Simulation summary

* the Σ21 (4-21)[11-2] symmetric tilt grain boundary in fcc Ir: r2SCAN meta-GGA (remark: not checked against measurements) work of separation 4.66 J/m²
* OH-terminated m-HfO$_{2}$($\bar{1}$11) (terminal OH: 2.3 nm⁻², bridging OH: 2.3 nm⁻²), Mo atom (in F4HMoO; bonded to 4 F and O, and to 2 O of the surface) of the adsorbed product of the step O-MoF5* + H2O → O-MoF4(OH)* + HF (earlier: MoF6 binds at O-H and loses F as HF), surface coverage 0.76 nm⁻²: r2SCAN+rVV10 (remark: the product may have lower forms) shortest bond length Mo-F 1.85 Å, longest bond length Mo-F 2.17 Å, bond length Mo-O 2.01 Å, shortest bond length Mo-O (to the surface) 1.72 Å, longest bond length Mo-O (to the surface) 2.03 Å, height above the adsorbate-free surface's top heavy atom 0.8 Å
* an O vacancy in amorphous In-Zn oxide (In:Zn = 1:2), 156-atom sample no. 4, Fermi level at the conduction band minimum, against ½O2: r2SCAN meta-GGA (remark: a learned potential made the glass; not checked against measurements) lowest formation energy plus long-range migration barrier (charge +2) 2.42 eV
* wurtzite-type Al$_{0.75}$Sc$_{0.25}$N with yttrium substituted on 8.33% of the cation sites, zero pressure, one Al$_{32}$Sc$_{12}$Y$_{4}$N$_{48}$ SQS, single-domain state: DFT (PBEsol) (remark: not checked against measurements) piezoelectric constant e33 2.53 C/m², piezoelectric constant e31 -0.76 C/m², piezoelectric constant e15 -0.31 C/m², piezoelectric constant e31,f of a clamped film -2.36 C/m²
* InGaZnO$_{4}$ in a low-density amorphous state at 4.75 g/cm³, O vacancy (charge +1; the missing O was bonded to 1 In and 2 Zn; nearest metals In at 1.9 Å, Zn at 2.4 Å, Zn at 2.7 Å, Ga at 3.2 Å and Ga at 3.4 Å): LAK on r2SCAN geometries (remark: not checked against measurements; a learned potential made the glass; this form is never the stable one in HSE06) standard deviation of the whole ESR pattern from In, Ga and H hyperfine splittings 467.6 mT, standard deviation of the whole ESR pattern from In, Ga and H hyperfine splittings (without the nucleus that adds most) 23.9 mT, participation ratio of the spin (as a share of a cell of about 170 atoms) 0.030
* wet-etch step in which aqueous F⁻ breaks the Si-Sn bond of the SiGeSn cluster model SiH$_{3}$-SnH$_{3}$, with 3 extra explicit water molecules and 1 M etchant, via an associative route: PBE0-D3(BJ)/SMD//B3LYP-D4 (remark: this method missed its lab check) Gibbs energy barrier at 25 °C (largest rise from the reactants or any minimum reached first) 65.4 kJ/mol, log10 of the Eyring rate per bond in s⁻¹ (25 °C, 1 mol/L of etchant) 1.3
* β-Si$_{3}$N$_{4}$ (10$\bar{1}$0) facet modified from the bare state by swapping out 2 N for 3 O at a coverage of 4.5 swaps per nm², reaction 2 N(surface) + 3/2 O2(g) → 3 O(surface) + N2(g), 1.32 nm² surface cell: rev-vdW-DF2//r2SCAN+rVV10 (remark: not checked against measurements; a rebuilt layer, which a real surface needn't reach; the slab may be too thin) mean reaction energy (from zero up to this coverage) -11.73 eV
* Mo5Si3 in I4/mcm, Si on Mo's site, the 16k Mo site: r2SCAN + dilute-defect thermodynamics (remark: not checked against measurements) effective formation energy at low temperature (stoichiometric crystal) 2.45 eV
* NiSi in Pnma, no. 62, MnP-type phase, cell edges b < a < c, stretched along [101] with zero transverse and shear stresses: RPBE (remark: not well converged with the k-mesh, so an early peak may not be real; past the peak, where the crystal may have given way) true tensile stress (at 3.1% tensile strain) 3.25 GPa
* clean TiN(100), (1-ethyl-1,4-cyclohexadiene)(ethylbenzene)ruthenium adsorbed, 1.16 nm² supercell: r2SCAN+rVV10 (remark: a lower, reacted state exists; crowded by its periodic images) shortest distance from the molecule's H to the surface's Ti 2.38 Å, elongation of the molecule's most stretched Ru-C bond on adsorption 4 %, net Bader charge of the adsorbed molecule -0.11 e
* bare Rh(111) surface, C atom (bonded to O and 2 C, and to Rh of the surface; C-O 1.40 Å, C-C 1.44 to 1.50 Å, C-surface Rh 2.12 Å) of intact adsorbed acetylacetone (enol), surface coverage 1.01 nm⁻²: RPBE ΔSCF on r2SCAN+rVV10 geometries (remark: not checked against measurements) core-level C 1s binding-energy shift (relative to C bonded to O and 2 C in gaseous Hacac, 1.31, 1.38 and 1.49 Å from its heavy neighbours, after adding the adsorbate-free surface's work function) -1.99 eV
* H_i in a-In$_{2}$O$_{3}$: DD-PBE0 (remark: a learned potential made the glass; not checked against measurements; some of its traps are shallow in r2SCAN, and may ionise in a larger cell) standard deviation over sites of the transition level (+1/-1) 0.28 eV, standard deviation over sites of the transition level (+1/-1, after any downhill hop at each charge) 0.27 eV